First-principles data

| Crystal | Symmetry | Theory | Minimum optical phonon frequency ω_min at the Γ point (imaginary modes negative) [1/cm] |
|---|---|---|---|
| ZnRhSi2 | Pmmn | PET-OMat-S (machine-learned potential) | 73.72 |
| ZnAl2HfN4 | I-42m | optPBE-vdW | 161.9 |
| CoAuSn2 | P-3m1 | vdW-DF | 82.97 |
| Y4Pd2ZnGa | R-3m | DFT-PBEsol | 54.60 |